* Tl6Fe3Cl14 (thallium iron chloride) (space group #1): r2SCAN+U+rVV10 saturation magnetization 0.070 T
* Cs2Mg3AcF12 (cesium magnesium actinium fluoride) (space group #166): DFT (r2SCAN) saturation magnetization 0.040 T, P(EF) -100 %
* La2Ni16Zn intermetallic (space group #160): DFT (r2SCAN) saturation magnetization 0.34 T, P(EF) -66 %
* ClCuK4O15V5 (space group #75): DFT (r2SCAN) saturation magnetization 0.027 T
* Fe14ZnGe (iron zinc germanide) (space group #65): DFT (r2SCAN) saturation magnetization 2.23 T, P(EF) -33 %
* Ni2O24P6V3W (space group #1): r2SCAN+U saturation magnetization 0.027 T
* ScTi2Fe9 intermetallic (space group #166): DFT (r2SCAN) saturation magnetization 1.26 T, P(EF) -29 %
* Ni3As (nickel arsenide) (space group #63): DFT (r2SCAN) saturation magnetization 0.060 T, P(EF) -8 %
* V5NiRu6 intermetallic (space group #71): DFT (r2SCAN) saturation magnetization 0.055 T, P(EF) 60 %
* K5CdF8 (space group I-4): DFT (r2SCAN) saturation magnetization 0.052 T, P(EF) -99 %
* CoNi14Ru intermetallic (space group #38): DFT (r2SCAN) saturation magnetization 0.91 T, P(EF) -71 %
* As2Eu2OSr2 (space group #139): r2SCAN+rVV10 saturation magnetization 0.89 T, P(EF) 87 %